Calculated properties

Crystal & Space group & System & Theory & Remark & Result \\
\hline
(110)-oriented double perovskite barium indium tantalate surface & - & top layer 2 O, then Ba2InTaO2 & r2SCAN & - & filled surface states above valence top 0.47 eV; empty surface states below conduction bottom 2.42 eV; tensile surface stress averaged over directions 0.0 N/m \\
calcite-type GaBO3 & R-3c & (10-14) surface, ending in O over GaBO & r2SCAN & - & filled surface states above valence top 0.74 eV; empty surface states below conduction bottom 0.29 eV; tensile surface stress averaged over directions 2.7 N/m \\
monoclinic copper magnesium vanadium oxide (CuMg2V2O8) & P21/c & (001) slab, top layer O (out of VO), then O, V (out of VO) and Mg & r2SCAN & - & filled surface states above valence top 0.34 eV; empty surface states below conduction bottom 0.24 eV; tensile surface stress averaged over directions -0.1 N/m \\
pekovite (SrSi2B2O8) & - & (001) slab, top layer 2 Si, then 3 O & r2SCAN & - & filled surface states above valence top 0.71 eV; tensile surface stress averaged over directions 1.0 N/m \\
orthorhombic strontium tin sulfide (Sr2SnS4) & Ama2 & (110) slab, top layer S, then 3 S & r2SCAN+rVV10 & - & filled surface states above valence top 0.13 eV; tensile surface stress averaged over directions 0.7 N/m \\
C6H5Br3Se & C2/c & (110) surface, ending in H over H2Br2 & r2SCAN+rVV10 & - & filled surface states above valence top 0.13 eV; tensile surface stress averaged over directions -0.1 N/m \\
(10-1)-oriented monoclinic barium carbide surface & C2/c & top layer C, then Ba & r2SCAN & - & filled surface states above valence top 0.24 eV; tensile surface stress averaged over directions 0.6 N/m \\
(001)-oriented monoclinic lithium orthotantalate surface & P2/c & top layer Li3TaO4, then Li3TaO4 & r2SCAN & - & filled surface states above valence top 0.44 eV; tensile surface stress averaged over directions 2.0 N/m \\
monoclinic barium magnesium cobalt fluoride (BaMgCoF6) & C2/c & (112) slab, top layer 4 F, then MgCo & r2SCAN+U & - & filled surface states above valence top 0.15 eV; tensile surface stress averaged over directions 0.6 N/m \\
(100)-oriented orthorhombic magnesium tetraborate surface & Cmcm & top layer O, then B & r2SCAN & - & filled surface states above valence top 1.27 eV; empty surface states below conduction bottom 0.49 eV; tensile surface stress averaged over directions 2.3 N/m \\
rhombohedral scandium chromium nitride (ScCrN2) & R-3m & (10-11) slab, top layer a half-occupied layer of Cr, then N & r2SCAN & - & filled surface states above valence top 0.21 eV; empty surface states below conduction bottom 0.35 eV; tensile surface stress averaged over directions -0.5 N/m \\
(10-14)-oriented rhombohedral BaGa2O(BO3)2 surface & R32 & top layer O, then Ga, O and O & r2SCAN & - & filled surface states above valence top 0.46 eV; empty surface states below conduction bottom 0.46 eV; tensile surface stress averaged over directions 0.0 N/m \\
monoclinic calcium manganese iron oxide (Ca3MnFe2O8) & P21 & (100) slab, top layer 2 O, then O & r2SCAN+U & - & filled surface states above valence top 0.42 eV; empty surface states below conduction bottom 0.43 eV; tensile surface stress averaged over directions 0.8 N/m \\
rooseveltite (bismuth arsenate) & - & (011) slab, top layer O, then O and BiAs & r2SCAN & - & filled surface states above valence top 0.34 eV; tensile surface stress averaged over directions 0.5 N/m \\
(001)-oriented orthorhombic C2H3ClCuN surface & Pnma & top layer CuH, then N & r2SCAN+rVV10 & - & filled surface states above valence top 0.25 eV; tensile surface stress averaged over directions 0.0 N/m \\
(112)-oriented iron phosphate-II surface & - & top layer O, then O, O and PO & r2SCAN+U & - & filled surface states above valence top 0.15 eV; tensile surface stress averaged over directions 0.1 N/m \\
(111)-oriented cubic holmium oxide surface & Ia-3 & top layer 3 O, then 3 O and 3 O & r2SCAN & 4f levels left out & filled surface states above valence top 0.56 eV; empty surface states below conduction bottom 0.43 eV; tensile surface stress averaged over directions 0.8 N/m \\
tetragonal lanthanum niobium oxide (La2NbO5) & I4/m & (211) slab, top layer O (out of 4 O), then 3 O (out of 4 O) and Nb & r2SCAN & - & filled surface states above valence top 1.38 eV; tensile surface stress averaged over directions 0.8 N/m \\
cubic potassium hexafluoromanganate(IV) & - & (331) slab, top layer a half-occupied layer of F, then a half-occupied layer of KF, a half-occupied layer of Mn, a half-occupied layer of KF, 2 F, a half-occupied layer of F and KF & r2SCAN+U & - & filled surface states above valence top 0.53 eV; tensile surface stress averaged over directions 0.1 N/m \\
tetragonal lutetium molybdenum oxide (Lu2MoO6) & I-42m & (101) slab, top layer LuO, then O & r2SCAN & - & filled surface states above valence top 0.38 eV; tensile surface stress averaged over directions 1.2 N/m \\
LiSr4B3N6 & Im-3m & (211) surface, ending in half a plane of N over half a plane of Sr2B2, N, half a plane of N and LiSr2B & r2SCAN & - & filled surface states above valence top 0.24 eV; empty surface states below conduction bottom 0.11 eV; tensile surface stress averaged over directions 0.1 N/m \\
(0001)-oriented rhombohedral RhBO3 surface & R-3c & top layer a half-occupied layer of Rh, then BO3 & r2SCAN & - & filled surface states above valence top 0.20 eV; empty surface states below conduction bottom 1.10 eV; tensile surface stress averaged over directions -2.3 N/m \\
(210)-oriented orthorhombic Mg4(CN2)N2 surface & Pnma & top layer Mg, then 2 N & r2SCAN & - & filled surface states above valence top 0.10 eV; empty surface states below conduction bottom 0.43 eV; tensile surface stress averaged over directions 0.1 N/m \\
(100)-oriented mullite-type Al8O5(BO4)(BO3)3 surface & - & top layer O (out of 3 O), then O (out of AlO5), a half-occupied layer of Al, O, AlO4 (out of AlO5), 2 O (out of 3 O) and B & r2SCAN & - & filled surface states above valence top 1.40 eV; tensile surface stress averaged over directions 0.3 N/m \\
(001)-oriented monoclinic yttrium oxyorthogermanate surface & C2/c & top layer Y, then O & r2SCAN & - & filled surface states above valence top 0.15 eV; empty surface states below conduction bottom 0.12 eV; tensile surface stress averaged over directions -0.2 N/m \\
(001)-oriented monoclinic sodium strontium orthoborate surface & P21/c & top layer Na, then O & r2SCAN & - & filled surface states above valence top 0.14 eV; tensile surface stress averaged over directions 0.3 N/m \\
merwinite (tricalcium magnesium disilicate) & - & (100) slab, top layer O (out of CaO2), then CaO (out of CaO2) and Si & r2SCAN & - & filled surface states above valence top 1.03 eV; empty surface states below conduction bottom 0.94 eV; tensile surface stress averaged over directions 1.0 N/m \\
(110)-oriented tetragonal AlZrSbO6 surface & P42nm & top layer 2 O, then O & r2SCAN & - & filled surface states above valence top 0.28 eV; empty surface states below conduction bottom 0.58 eV; tensile surface stress averaged over directions 0.9 N/m \\
(100)-oriented monoclinic lanthanum sulfate surface & C2/c & top layer a half-occupied layer of O, then S & r2SCAN & - & filled surface states above valence top 0.57 eV; empty surface states below conduction bottom 0.11 eV; tensile surface stress averaged over directions 2.1 N/m \\
(11-1)-oriented triclinic CuZn2(AsO4)2 surface & P-1 & top layer O, then O and ZnO & r2SCAN & - & filled surface states above valence top 0.65 eV; tensile surface stress averaged over directions 1.0 N/m \\
InTaO4 & Pnc2 & (010) surface, ending in O over O & r2SCAN & - & filled surface states above valence top 0.68 eV; empty surface states below conduction bottom 0.76 eV; tensile surface stress averaged over directions 1.4 N/m \\
(10-1)-oriented double perovskite strontium yttrium ruthenate surface & - & top layer O, then O and O & r2SCAN & - & filled surface states above valence top 0.15 eV; tensile surface stress averaged over directions 0.7 N/m \\